We ran DFT-PBEsol on HfZrTiN₃ (No. 156) ((0001) in-plane biaxial strain of +1.6%) and found that its density of states within about 0.4 eV of the Fermi level is 0.347 states/eV per atom, its energy relative to the unstrained cell is 8.581 meV/atom and its mean in-plane stress, positive in tension is 7.636 GPa.